| formula | theory | remark | result |
|---|---|---|---|
| CH3C(CH)CH2* → CH3C(CH)CH* + H* on the Si-terminated Mo3Si(110) surface | harmonic transition-state theory on r2SCAN+rVV10//rev-vdW-DF2 | the same calculation in rev-vdW-DF2 missed its lab check on barriers | 200 °C forward rate constant, log10(k/s⁻¹) 8.2; 300 °C forward rate constant, log10(k/s⁻¹) 9.2; 400 °C forward rate constant, log10(k/s⁻¹) 9.9; lg(k_rev/s⁻¹) at 300 °C, site-normalised, unit coverages 8.2 |
| CH3CCH2* → CH2CCH2* + H* on the Si-terminated tetragonal WSi2(112) surface | harmonic transition-state theory on rev-vdW-DF2 | this method missed its lab check on barriers | 200 °C forward rate constant, log10(k/s⁻¹) 0.7; 300 °C forward rate constant, log10(k/s⁻¹) 2.5; 400 °C forward rate constant, log10(k/s⁻¹) 3.8; lg(k_rev/s⁻¹) at 300 °C, site-normalised, unit coverages 3.1 |
| cyclo[C(CH(CH2)(CH3))CHCHC(CH3)CHCH]* → cyclo[C(C(CH2)(CH3))CHCHC(CH3)CHCH]* + H* on Ru(10-15) | harmonic transition-state theory on optB88-vdW//rev-vdW-DF2 | the same calculation in rev-vdW-DF2 missed its lab check on barriers | 200 °C forward rate constant, log10(k/s⁻¹) 9.2; 300 °C forward rate constant, log10(k/s⁻¹) 9.8; 400 °C forward rate constant, log10(k/s⁻¹) 10.3; lg(k_rev/s⁻¹) at 300 °C, site-normalised, unit coverages 3.4 |
| cyclo[C(CC)CHCH(O)CHCHCH]_ad + O_ad → cyclo[C(CC)CCH(O)CHCHCH]_ad + OH_ad on the (111) surface of Mo | harmonic transition-state theory on optB88-vdW//rev-vdW-DF2 | the same calculation in rev-vdW-DF2 missed its lab check on barriers | log10 of the forward rate coefficient in s⁻¹ per surface site at 200 °C, for unit coverages of the reactants -2.4; log10 of the forward rate coefficient in s⁻¹ per surface site at 300 °C, for unit coverages of the reactants 0.3; log10 of the forward rate coefficient in s⁻¹ per surface site at 400 °C, for unit coverages of the reactants 2.2; lg(k_rev/s⁻¹) at 300 °C, site-normalised, unit coverages 2.7 |
| the reaction CoCp(CO)* → Co(Cp)* + CO* on Al/Co-terminated CoAl(110) | harmonic transition-state theory on RPBE//rev-vdW-DF2 | - | 200 °C forward rate constant, log10(k/s⁻¹) 13.0; 300 °C forward rate constant, log10(k/s⁻¹) 13.1; 400 °C forward rate constant, log10(k/s⁻¹) 13.1 |
| CH3CHCH3* ⟶ CH3CCH3* + H* at the Al-terminated (110) facet of γ-phase TiAl | harmonic transition-state theory on rev-vdW-DF2 | this method missed its lab check on barriers | 200 °C forward rate constant, log10(k/s⁻¹) 2.8; 300 °C forward rate constant, log10(k/s⁻¹) 4.6; 400 °C forward rate constant, log10(k/s⁻¹) 5.9; lg(k_rev/s⁻¹) at 300 °C, site-normalised, unit coverages 5.2 |
| CH2C* → CHC* + H* on the Si-terminated tetragonal MoSi2(112) surface | harmonic transition-state theory on rev-vdW-DF2 | this method missed its lab check on barriers; the surface itself rearranges | 200 °C forward rate constant, log10(k/s⁻¹) -1.2; 300 °C forward rate constant, log10(k/s⁻¹) 1.3; 400 °C forward rate constant, log10(k/s⁻¹) 3.1 |
| *SiH2F → *SiH2 + *F over W(110) | harmonic transition-state theory on rev-vdW-DF2 | this method missed its lab check on barriers | 200 °C forward rate constant, log10(k/s⁻¹) 5.3; 300 °C forward rate constant, log10(k/s⁻¹) 6.6; 400 °C forward rate constant, log10(k/s⁻¹) 7.5; lg(k_rev/s⁻¹) at 300 °C, site-normalised, unit coverages 8.0 |
| *CH3N(CH)CH2CH(CH3)O → *CH3N(C)CH2CH(CH3)O + *H over Ni(111) | harmonic transition-state theory on rev-vdW-DF2 | this method missed its lab check on barriers | 200 °C forward rate constant, log10(k/s⁻¹) 12.9; 300 °C forward rate constant, log10(k/s⁻¹) 12.9; 400 °C forward rate constant, log10(k/s⁻¹) 13.0; lg(k_rev/s⁻¹) at 300 °C, site-normalised, unit coverages 5.6 |
| reaction cyclo[CH(SiCl)CHCHCHCH]* → cyclo[CH(Si)CHCHCHCH]* + Cl* on Ni/Si-terminated NiSi(010) (axes b < a < c) | harmonic transition-state theory on rev-vdW-DF2 | this method missed its lab check on barriers | 200 °C forward rate constant, log10(k/s⁻¹) 8.2; 300 °C forward rate constant, log10(k/s⁻¹) 8.9; 400 °C forward rate constant, log10(k/s⁻¹) 9.5 |
| dissociation of adsorbed SiH2CH2CHCH2 into adsorbed SiHCH2CHCH2 and an adsorbed H atom on Si-terminated MnP-type RhSi(011) (axes b < a < c) | harmonic transition-state theory on rev-vdW-DF2 | this method missed its lab check on barriers; no saddle was found on the path | 200 °C forward rate constant, log10(k/s⁻¹) 9.6; 300 °C forward rate constant, log10(k/s⁻¹) 10.4; 400 °C forward rate constant, log10(k/s⁻¹) 11.0; lg(k_rev/s⁻¹) at 300 °C, site-normalised, unit coverages 8.7 |
| decomposition of surface-bound CH3I to CH3* and I* on Ru/Si-terminated CsCl-type RuSi (110) | harmonic transition-state theory on r2SCAN+rVV10//rev-vdW-DF2 | the same calculation in rev-vdW-DF2 missed its lab check on barriers | 200 °C forward rate constant, log10(k/s⁻¹) 2.8; 300 °C forward rate constant, log10(k/s⁻¹) 4.5; 400 °C forward rate constant, log10(k/s⁻¹) 5.7; lg(k_rev/s⁻¹) at 300 °C, site-normalised, unit coverages -3.0; log10 of the reactive uptake coefficient per gas-surface collision at T = 300 °C -3.0 |
| surface reaction CHCHCHCHCHCO(ads) + O(ads) → CCHCHCHCHCO(ads) + OH(ads) on Rh(111) | harmonic transition-state theory on rev-vdW-DF2 | this method missed its lab check on barriers | log10 of the forward rate coefficient in s⁻¹ per surface site at 200 °C, for unit coverages of the reactants 0.1; log10 of the forward rate coefficient in s⁻¹ per surface site at 300 °C, for unit coverages of the reactants 2.4; log10 of the forward rate coefficient in s⁻¹ per surface site at 400 °C, for unit coverages of the reactants 4.1; lg(k_rev/s⁻¹) at 300 °C, site-normalised, unit coverages 2.6 |
| the reaction CH* → C* + H* on Hf/N-terminated HfN(100) | harmonic transition-state theory on optB88-vdW//rev-vdW-DF2 | the same calculation in rev-vdW-DF2 missed its lab check on barriers; the program warned about an electronic state | 200 °C forward rate constant, log10(k/s⁻¹) 2.3; 300 °C forward rate constant, log10(k/s⁻¹) 4.3; 400 °C forward rate constant, log10(k/s⁻¹) 5.7; lg(k_rev/s⁻¹) at 300 °C, site-normalised, unit coverages 3.4 |
| SiF(a) + H(a) → HF(a) + Si(a) on Ir(211) | harmonic transition-state theory on optB88-vdW//rev-vdW-DF2 | the same calculation in rev-vdW-DF2 missed its lab check on barriers | log10 of the forward rate coefficient in s⁻¹ per surface site at 200 °C, for unit coverages of the reactants -10.2; log10 of the forward rate coefficient in s⁻¹ per surface site at 300 °C, for unit coverages of the reactants -6.0; log10 of the forward rate coefficient in s⁻¹ per surface site at 400 °C, for unit coverages of the reactants -3.0; lg(k_rev/s⁻¹) at 300 °C, site-normalised, unit coverages 11.0 |
| reaction SiH2SiH2* → 2 SiH2* on Ni-terminated δ-Ni2Si(100) (axes b < a < c) | harmonic transition-state theory on r2SCAN+rVV10//rev-vdW-DF2 | the same calculation in rev-vdW-DF2 missed its lab check on barriers | 200 °C forward rate constant, log10(k/s⁻¹) 7.9; 300 °C forward rate constant, log10(k/s⁻¹) 8.8; 400 °C forward rate constant, log10(k/s⁻¹) 9.4; lg(k_rev/s⁻¹) at 300 °C, site-normalised, unit coverages 7.9 |
| Al(N(CH3)2)(C2H5)2* → Al(C2H5)2* + N(CH3)2* on Al3Sc(111) (mixed Al/Sc termination) | harmonic transition-state theory on rev-vdW-DF2 | this method missed its lab check on barriers | 200 °C forward rate constant, log10(k/s⁻¹) 7.2; 300 °C forward rate constant, log10(k/s⁻¹) 8.3; 400 °C forward rate constant, log10(k/s⁻¹) 9.1; lg(k_rev/s⁻¹) at 300 °C, site-normalised, unit coverages 8.6; log10 of the reactive uptake coefficient per gas-surface collision at T = 300 °C 0.0 |
| the reaction CH3NC(CH3)NCH* → CH3NC(CH3)NC* + H* on Co/Si-terminated CoSi(100) | harmonic transition-state theory on r2SCAN+rVV10//rev-vdW-DF2 | the same calculation in rev-vdW-DF2 missed its lab check on barriers; the saddle has no imaginary mode on a rigid slab; a much lower path may exist; the slab's lower magnetic state isn't used | 200 °C forward rate constant, log10(k/s⁻¹) 2.3; 300 °C forward rate constant, log10(k/s⁻¹) 4.1; 400 °C forward rate constant, log10(k/s⁻¹) 5.5; lg(k_rev/s⁻¹) at 300 °C, site-normalised, unit coverages 7.9 |
| the reaction cyclo[C(O)CCHCHCHCHCHCH]* → cyclo[C(O)CCCHCHCHCHCH]* + H* on Cu(111) | harmonic transition-state theory on RPBE//rev-vdW-DF2 | - | 200 °C forward rate constant, log10(k/s⁻¹) 1.9; 300 °C forward rate constant, log10(k/s⁻¹) 4.0; 400 °C forward rate constant, log10(k/s⁻¹) 5.5; lg(k_rev/s⁻¹) at 300 °C, site-normalised, unit coverages 7.3 |
| SiCH3(ads) → CH3(ads) + Si(ads) on Si-terminated NiSi2(111) | harmonic transition-state theory on r2SCAN+rVV10//rev-vdW-DF2 | the same calculation in rev-vdW-DF2 missed its lab check on barriers | 200 °C forward rate constant, log10(k/s⁻¹) 1.2; 300 °C forward rate constant, log10(k/s⁻¹) 3.2; 400 °C forward rate constant, log10(k/s⁻¹) 4.6; lg(k_rev/s⁻¹) at 300 °C, site-normalised, unit coverages -0.7 |
| SiHF3(a) → SiHF2(a) + F(a) step on the C49-TiSi2(021) slab terminated by Si (bulk cell with a < c < b) | harmonic transition-state theory on r2SCAN+rVV10//rev-vdW-DF2 | the same calculation in rev-vdW-DF2 missed its lab check on barriers | 200 °C forward rate constant, log10(k/s⁻¹) 5.8; 300 °C forward rate constant, log10(k/s⁻¹) 6.8; 400 °C forward rate constant, log10(k/s⁻¹) 7.4; lg(k_rev/s⁻¹) at 300 °C, site-normalised, unit coverages 3.7; log10 of the reactive uptake coefficient per gas-surface collision at T = 300 °C -6.7 |
| dissociation of cyclo[CH2CH2CH2CH2CH]* into cyclo[CH2CH2CH2CHCH]* and H* on Sc/Si-terminated ScSi(010) (c < a < b setting) | harmonic transition-state theory on rev-vdW-DF2 | this method missed its lab check on barriers; the program warned about an electronic state | 200 °C forward rate constant, log10(k/s⁻¹) 6.9; 300 °C forward rate constant, log10(k/s⁻¹) 8.0; 400 °C forward rate constant, log10(k/s⁻¹) 8.8; lg(k_rev/s⁻¹) at 300 °C, site-normalised, unit coverages 9.6 |
| dissociation of adsorbed CH3C(O)CHC(CH2)O into adsorbed CH3C(O)CHCCH2 and an adsorbed O atom on Si-terminated PtSi(011) (axes b < a < c) | harmonic transition-state theory on optB88-vdW//rev-vdW-DF2 | the same calculation in rev-vdW-DF2 missed its lab check on barriers | 200 °C forward rate constant, log10(k/s⁻¹) 0.0; 300 °C forward rate constant, log10(k/s⁻¹) 2.5; 400 °C forward rate constant, log10(k/s⁻¹) 4.2 |
| Ti(HCl)NCl* fragmentation step giving TiNCl* + HCl* on a TiN(100) slab with an N/Ti mixed termination | harmonic transition-state theory on r2SCAN+rVV10//rev-vdW-DF2 | the same calculation in rev-vdW-DF2 missed its lab check on barriers; freeing the products takes more than this barrier; a reactant or product has no intact minimum | 200 °C forward rate constant, log10(k/s⁻¹) 12.4; 300 °C forward rate constant, log10(k/s⁻¹) 12.4; 400 °C forward rate constant, log10(k/s⁻¹) 12.4 |